When the mean spectrum of 8 random O atoms in a-In-Zn-O (cation ratio In:Zn = 1:5) (defect-free, melt-quenched sample 6, broadened by 1 eV, energy scale aligned to the experimental peak of ZnO) is calculated with LAK with a full core hole on r2SCAN geometries (remark: such values missed their lab check; a learned potential made the glass), the oxygen K-edge photoabsorption onset (defined by σ reaching 0.25 Mb) is 531.49 eV, the center of mass of the O K-edge XAS spectrum between 528 and 548 eV is 538.55 eV, the energy of the 1st of 2 peaks in the oxygen K-edge X-ray absorption spectrum is 533.9 eV and the photon energy of O K-edge absorption peak 2 of 2 is 538.0 eV.
We ran HSE06 on r2SCAN geometries on an O atom (bonded to 4 In; to 3 In and 1 Ga without the defect; 3.23 Å from the defect) at interstitial H (charge -1; as a hydroxyl; nearest metals In at 2.4 Å, Ga at 2.4 Å, In at 2.6 Å, In at 2.6 Å and In at 3.1 Å) in a-In-Ga-O (cation ratio In:Ga = 2:1) (remark: such values missed their lab check; a learned potential made the glass; metals trap two of the electrons, and in HSE06 such forms are almost never as stable as charge +1; includes a lasting rearrangement of the glass; the sign means little, as η is near 1) and found that its ¹⁷O quadrupole coupling constant (C_Q) is -2.92 MHz.
When a substitutional vanadium impurity at the Ga site in monoclinic Ga$_{2}$O$_{3}$ (q = +2 defect on the Ga(oct) site, excl. free-carrier scattering, directional avg.) is calculated with r2SCAN + T-matrix and Boltzmann transport (remark: this method missed its lab check on dopants that give free carriers; the defect's scattering is probably a little low; the change in the bonds probably reaches beyond the atoms calculated), the lattice heat conductivity for 1 × 10¹⁷ defects per cubic centimetre at 300 K is 18.7 W m-1 K-1, the k$_{L}$ (300 K, defect conc. 1e18 cm⁻³) is 18.7 W m-1 K-1, the 300 K lattice thermal conductivity at a defect density of 1E19 cm-3 is 18.2 W m-1 K-1, the lattice thermal conductivity at 300 K for a defect concentration of 1 × 10²⁰ cm⁻³ is 15.1 W m-1 K-1 and the lattice thermal conductivity (LTC) with 1 × 10^21 defects/cm^3 at T = 300 K is 8.36 W m-1 K-1.
We ran r2SCAN+rVV10 on rescaled rev-vdW-DF2 geometries on an interstitial F atom beneath the Mo$_{3}$Si(110) surface with Si termination (7 F adatoms per cell (10.3 nm⁻²), the most weakly bound one moved to its preferred subsurface site no deeper than 2.15 Å while the rest remain adsorbed) (remark: the same calculation in rev-vdW-DF2 missed its lab check on pure metals; reference state: metastable, as a structure with another adatom moved lies lower) and found that its E − E(F on surface) is 4.99 eV.
We ran rev-vdW-DF2//r2SCAN+rVV10 on the etch reaction SnF4(s) + 2 CH3SH(g) → SnF2(SCH3)2(g) + 2 HF(g) of crystalline SnF$_{4}$ (space group I4/mmm) (remark: only r2SCAN+rVV10 has a lab check's verdict) and found that its overall ΔE per removed atom is 0.85 eV.
We ran detailed balance with unit sticking on r2SCAN+rVV10//rev-vdW-DF2 on the TiCl$_{3}$ adsorbate on the Si/Ti-terminated Ti$_{5}$Si$_{3}$(0001) facet (remark: the same calculation in rev-vdW-DF2 missed its lab check on binding energies; run without spin, with rev-vdW-DF2's change with spin added; the program warned about an electronic state) and found that its log10 of the rate constant for desorption in s⁻¹ at 200 °C is -27.6, its log10 of the rate constant for desorption in s⁻¹ at 300 °C is -19.7 and its log10 of the rate constant for desorption in s⁻¹ at 400 °C is -14.2.
When the surface reaction CHCHCHCHCCH* + O* ⟶ CHCHCCHCCH* + OH* on the Ir(100) slab is calculated with harmonic transition-state theory on rev-vdW-DF2 (remark: this method missed its lab check on barriers), the log10(k$_{f}$/s⁻¹) at 200 °C, per site at unit coverages is 0.8, the log10(k$_{f}$/s⁻¹) at 300 °C, per site at unit coverages is 2.9, the log10(k$_{f}$/s⁻¹) at 400 °C, per site at unit coverages is 4.4 and the log10 of the reverse rate constant in s⁻¹ at 300 °C, per site at unit coverages is 1.3.
When the band of the Si-O stretch of OH bonded to Si and Zn (one mode per cell) at the reacting site before the step Zn-O-H* + HfCl4 → Zn-O-HfCl3* + HCl (earlier: ZnMe2 binds at O-H and loses Me as CH4, then H2O replaces the grafted group's Me with OH, releasing CH4) on α-cristobalite SiO$_{2}$(101) surface with 4.9 single silanol groups per nm² (slab model with a cell area of 1.6 nm²) is calculated with GGA-PBEsol (remark: not checked against measurements), the per-cell infrared absorption intensity for light polarized normal to the surface is 26 km/mol.
When an O atom (bonded to 1 In, 1 Ga and 1 Zn at 1.88 to 2.14 Å) in amorphous phase of In-Ga-Zn-O with 5:1:3 cation stoichiometry (pristine structure from quench run 5) is calculated with r2SCAN with semicore states (remark: such values missed their lab check; a learned potential made the glass), the ¹⁷O quadrupole coupling constant (C_Q) is 3.52 MHz.
When cleavage through a sheet of Ta on Mo sites in the (100) plane of Mo (space group #229) (2.52 Ta atoms/nm² (1 per 4 primitive surface cells), charge-neutral supercell, cleaved between atomic layers 1.58 Å apart, Ta on the relaxed cleavage surface) is calculated with r²SCAN (remark: may be of another magnetic state; r2SCAN probably overstates the clean faces' magnetism), the vacuum work function (of the face with Ta) is 3.99 eV.
We ran r2SCAN with a full core hole on an O atom (neighbours Ga at 1.88 Å (which has 4 O), Zn at 1.97 Å (4 O), Zn at 2.02 Å (4 O), Zn at 2.42 Å (5 O)) in a-Ga-Zn-O (cation ratio Ga:Zn = 1:2) (defect-free, melt-quenched sample 7, broadened by 1 eV, energy scale aligned to the experimental peak of ZnO) (remark: such values missed their lab check; a learned potential made the glass) and found that its oxygen K-edge photoabsorption onset (defined by σ reaching 0.25 Mb) is 531.93 eV, its center of mass of the O K-edge XAS spectrum between 528 and 548 eV is 538.46 eV, its energy of the 1st of 4 peaks in the oxygen K-edge X-ray absorption spectrum is 533.5 eV, its photon energy of O K-edge absorption peak 2 of 4 is 536.4 eV, its hν at O K-edge XAS peak 3 of 4 is 540.5 eV and its energy position of peak 4 of 4 in the O K-edge X-ray absorption near-edge structure is 543.2 eV.
We ran LC-ωPBE-D3(BJ)/SMD//B3LYP-D4 on the aqueous cleavage of the Si-O bond of Si(OH)3-OH by OH⁻ with N(CH3)4⁺ (3 further explicit waters, etchant at 1 mol/L, its parts already together, associative path) (remark: this method missed its lab check) and found that its free energy of the pre-reaction complex with respect to the isolated reactants at 25 °C is -12.8 kJ/mol, its Gibbs free energy of the first transition state (Si-O bond formation) relative to the separated reactants at 25 °C is 38.6 kJ/mol, its free energy ΔG of the reaction intermediate referenced to infinitely separated reactants (adduct, 25 °C) is 9.8 kJ/mol, its ΔG‡(TS2) with respect to the separated reactants for Si–O bond scission at 25 °C is 40.3 kJ/mol and its free energy of the product complex with respect to the isolated reactants at 25 °C is -14.8 kJ/mol.
When the Zn–Co complex ($\mathrm{Zn_{Si}}$–$\mathrm{Co_{i}}$) in diamond cubic Si (space group #227) (charge -1, spin 1, about C3v symmetry, nucleus: Co with 1 Zn at 2.40 Å and 9 Si at 2.48 to 2.78 Å, part of the defect and with the most spin) is calculated with PBEsol on HSE06 geometries (remark: transition-metal guests' couplings missed their lab check; the orbital term is left out, and may be large), the ⁵⁹Co isotropic hyperfine parameter a is -95.4 MHz and the anisotropic ⁵⁹Co hyperfine parameter b (A∥ = a + 2b) is 16.9 MHz.
We ran r²SCAN on one carbon atom introduced into the amorphous Ir$_{45}$Ta$_{55}$ structure (one periodic cell, energetically preferred site, d(Ta) = 2.09, 2.11, 2.16, 2.20, 2.27, 2.34 Å) (remark: a learned potential made the glass) and found that its C Bader charge is -1.91 e, its approximate partial molar volume of carbon (per atom) is 6.3 Å³ and its Δr$_{max}$ over all host atoms (found for Ir) is 0.55 Å.
We ran r2SCAN on r2SCAN+rVV10 geometries on a Si atom (bonded to 4 O) of intact adsorbed Si(OEt)4 on clean (110)-oriented GaAs surface (at a coverage of 0.74/nm²) and found that its atoms-in-molecules (AIM) charge on Si in the ground state is 3.20 e, its Bader charge on core-ionised Si, counting the hole's positive charge is 3.38 e and its screening electrons gained by the adsorbate with the core hole (Bader count, which overstates charge transfer) is 0.19.
When gaseous c-C3F6 (name: hexafluorocyclopropane) is calculated with binary-encounter-Bethe (BEB) theory on G0W0 levels//ωB97X-D3(BJ) (remark: this method missed its lab check), the maximum total EI cross section is 11.3 Å².
When the gas-phase dissociative electron attachment e⁻ + Se(NH2)(NEt2) → Se(NEt2) + NH2⁻ is calculated with r2SCAN-D4//ωB97X-D3(BJ) (remark: not checked against measurements), the thermochemical threshold E$_{th}$(0 K) is 1.44 eV.
When the etch step (*C)3Si• + ClF3(g) → (*C)3SiF + ClF2(g) (the dangling bond taking F from ClF3) on 4H-SiC(0001) surface with each topmost Si atom terminated by one H atom (lateral cell size: 0.98 nm²) is calculated with HSE06-D3(BJ)//r2SCAN+rVV10 with a ωB97M-V cluster correction (remark: not checked against measurements; a state is metallic, and so sensitive to the k-mesh; a structure isn't fully relaxed; its electronic state is in doubt; on the hexagonally stacked one of this polytype's two terraces), the desorption energy of the gas-phase product is 0.05 eV.
We ran rev-vdW-DF2 on NH$_{3}$* → NH$_{2}$* + H* on Al/Co-terminated CoAl(110) with 6.6 preadsorbed AlCl per nm² (periodic surface cell of 0.91 square nanometres) (remark: this method missed its lab check on clean surfaces' barriers; any barrier to entering the layer is left out) and found that its transition-state level on the energy profile, with the gas-phase reactant as zero is 0.19 eV.
We ran RPBE//rev-vdW-DF2 on the reaction Al(acac)I2* → Al(acac)I* + I* on Al-terminated Ni2Al3(10-11) (acac: acetylacetonate) (remark: this method puts whole depositions too far uphill) and found that its reaction energy at infinite separation of the adsorbed species is -0.68 eV.
We ran r²SCAN on an O atom (bonded to 3 Ga; 2.90 Å from the defect) at an O vacancy (charge 0; the missing O was bonded to 3 Ga; nearest metals Ga at 1.5 Å, Ga at 1.7 Å, Ga at 2.5 Å, Ga at 3.3 Å and Ga at 3.5 Å) in amorphous In-Ga-Zn oxide (In:Ga:Zn = 1:4:1) (remark: such values missed their lab check; a learned potential made the glass) and found that its ¹⁷O quadrupole coupling constant (C_Q) is 4.45 MHz and its asymmetry parameter η of the electric field gradient tensor is 0.24.
We ran RPBE//rev-vdW-DF2 on the splitting of surface-bound SiH$_{3}$Cl into surface-bound SiH$_{2}$Cl and one hydrogen adatom on the Si termination of C54-TiSi$_{2}$(111) precovered with CH$_{3}$ at an areal density of 10.3 nm⁻² (periodic surface cell of 1.36 square nanometres) (remark: the layer has a lower arrangement that the search missed; the surface itself rearranges; counts from the reactant's rearranged layer; the top may be too high, as its layer is in a higher form than the reactant's; may include a further rebuilding of the surface; the barrier may be too low, as DFT didn't follow the whole path) and found that its transition-state level on the energy profile, with the gas-phase reactant as zero is 3.17 eV.
When P at a subsurface interstitial site of Pd(100) (1.6 P atoms/nm², lowest-energy site 2.15–4.3 Å below the surface) is calculated with BEEF-vdW on rescaled rev-vdW-DF2 geometries (remark: the same calculation in rev-vdW-DF2 missed its lab check on pure metals), the absorption energy of P relative to PH$_{3}$(g) − 3/2 H$_{2}$(g) (negative = exothermic) is -1.52 eV and the E − E(P on surface) is 1.07 eV.
When the recoil ejection of AlF2 from the surface of fluorinated α-Al2O3(0001), with 15.3 bridging F per nm², then modified (O replaced by 2 F: 1.5 per nm²) (single trajectory, recoil energy 11.42 eV, whole AlF$_{2}$ group kicked along the outward surface normal, 3 Al–F bonds to the surface, group's Al atom 1.10 Å below the topmost atom, 1.37 nm² cell, 0 K) is calculated with r2SCAN molecular dynamics, the maximum restoring force on AlF$_{2}$ is 4.51 eV/Å, the AlF$_{2}$ displacement along the outward normal at peak force is 0.860 Å, the θ of ejected AlF$_{2}$ (from the normal, on clearing the surface) is 8 °, the surface-parallel component of the AlF$_{2}$ translational energy at escape is 0.04 eV, the rovibrational kinetic energy of AlF$_{2}$ as it clears the surface is 0.26 eV and the total kinetic energy of the slab atoms at the moment the AlF$_{2}$ comes clear is 0.39 eV.